First-principles data

crystal; space group; case; functional; remark; result
(0001) surface of AlN with three fluorine atoms for every four outermost aluminum atoms; -; "surface Al atom (bonded to F and 3 N; 1.7 Å below the adsorbate-free surface's top heavy atom; one of 3 alike) beside intact adsorbed aniline, coverage 1.00 × 10¹⁴ cm⁻²"; r²SCAN+rVV10; "the slab has an unscreened polarization field; a bond of the surface opens"; "bond length Al-F 1.66 Å; shortest bond length Al-N 1.90 Å; longest bond length Al-N 1.92 Å"
Pca2₁ ZrO₂ with Zn on 3.12% and W on 3.12% of the cation sites; -; stress-free, one SQS (Zr₃₀ZnWO₆₄), homogeneous switching, polar layers become spacers and spacers become polar; PBEsol; "the same calculation in r2SCAN+rVV10 missed its lab check; another path to the same state is lower; real films switch at far lower fields"; "intrinsic coercive field from the path's steepest slope (forward) 10.8 MV/cm; intrinsic coercive field from the path's steepest slope (backward) 12.3 MV/cm"
amorphous HfO2 on amorphous In3GaZn2O8; -; "added O atom (bonded to 1 O at 1.47 Å, 2 Zn at 2.06 to 2.13 Å and 1 Hf at 2.17 Å; 0.4 Å into the amorphous In3GaZn2O8 from the interface) at interstitial O (charge 0; 0.4 Å into the amorphous In3GaZn2O8 from the interface) in a stack"; PBEsol ΔSCF on HSE06 geometries; "atoms' shifts narrowly missed their lab check; one small model of the interface"; "core-level O 1s binding-energy shift (relative to the mean line inside the amorphous In3GaZn2O8 without the defect) 1.73 eV; initial-state part of the O 1s shift (relative to the mean line inside the amorphous In3GaZn2O8 without the defect) 1.60 eV; final-state (screening) part of the O 1s shift (relative to the mean line inside the amorphous In3GaZn2O8 without the defect) 0.13 eV"
clean rutile TiO₂ (110) surface; -; ordered monolayer of the sulfonic acid C4H10O3S (R-SO3H → RSO3* + H*, R = butyl, H* on a surface anion), 3.49 molecules per square nanometre, with 2 in the computational cell; rev-vdW-DF2; "this kind of calculation missed its lab check; sensitive to the slab's thickness; such tilts were far too large"; mean tilt of the tails from the surface normal 49.5 degrees
adsorbate-free Co (0001) facet; -; "surface Co atom (bonded to 9 Co, and to C and O of the adsorbate; 0.1 Å above the adsorbate-free surface's top heavy atom) beside intact adsorbed acetone, coverage 1.19 × 10¹⁴ cm⁻²"; PBEsol ΔSCF on r²SCAN+rVV10 geometries; about the mean of a spin-split line; core-level Co 2p3/2 binding-energy shift (relative to the substrate's own line) -0.04 eV
homogeneous gas reaction AlH(CH₃)₂ + SiHCl → Al(SiH₂Cl)(CH₃)₂ (bond insertion); -; -; collision theory for hard spheres 5 Å across; "not checked against measurements; no saddle was found, and the real rate may be far lower; may be far slower at low pressure"; "log10 of an upper bound on the rate constant in cm³ molecule⁻¹ s⁻¹ (100 °C, high-pressure limit) -9.4; log10 of an upper bound on the rate constant in cm³ molecule⁻¹ s⁻¹ (200 °C, high-pressure limit) -9.3; log10 of an upper bound on the rate constant in cm³ molecule⁻¹ s⁻¹ (300 °C, high-pressure limit) -9.3; log10 of an upper bound on the rate constant in cm³ molecule⁻¹ s⁻¹ (400 °C, high-pressure limit) -9.3"
single niobium atom substituted into the copper lattice 2.1 Å beneath the (111) face; -; -; RPBE on rescaled rev-vdW-DF2 geometries; the same calculation in rev-vdW-DF2 missed its lab check on pure metals; "substitution energy (Nb taken from solid Nb, Cu returned to solid Cu) 1.22 eV; segregation energy (from the like site 4.1 Å deep, negative if this site is favored) 0.04 eV"
InGaZnO4; P2/m; F on O's site next to interstitial F, with its cations ordered, on the O site with 2 Ga + 2 Zn neighbours at a mean 1.99 Å, net spin 1 μB at charge +1 and 0 μB at charge 0; HSE06; such barriers missed their lab check, and real ones can be far lower; classical capture barrier from the configuration-coordinate curves (electron capture at charge +1) 0.12 eV
Cl atom adsorbed on the Rh(100) surface; -; -; rev-vdW-DF2; -; shortest bond from adsorbate Cl to surface Rh 2.51 Å
TiAlN₂; #141; niobium at the aluminum position (Nb_Al), chemically ordered alloy; r²SCAN; not checked against measurements; solution energy (against bulk Nb and bulk Al) -0.12 eV
Si(100)-(2×1) with a monolayer of hydrogen (one H on every dimerized Si); -; reaction Si-H* + ZrI4 → Si-ZrI3* + HI (ligand exchange on a hydrogen-ended surface), cell area 1.18 nm²; rev-vdW-DF2//r²SCAN+rVV10; not checked against measurements; "activation barrier (from the adsorbed state) 1.52 eV; transition-state energy (relative to the separated reactants) 1.00 eV; reverse barrier (from the adsorbed products) 0.02 eV; overall barrier (largest rise from any state to a later one, desorption included) 1.65 eV"
free-standing (101)-oriented anatase TiO₂ film (I41/amd, 6 cation layers thick); -; 2×1 cell, bare, 1 Mg on Ti sites and 1 O vacancy per 39 Å² cell, dopants in the middle layers; one-shot HSE06 on r²SCAN+rVV10 orbitals and geometries; "not checked against measurements; the k-mesh can miss a band edge"; "ionisation energy (face with the higher vacuum level) 8.48 eV; ionisation energy (face with the lower vacuum level) 8.41 eV"